{"formula": "As2SeSBr2", "sg": "Pm", "xc": "PET-OMat-S+D3(BJ) (machine-learned potential)", "mean atomic volume [Å³ per atom]": 25.7}
{"formula": "HfZrSSe2Te", "sg": "P1", "xc": "rVV10", "mean atomic volume [Å³ per atom]": 27.0}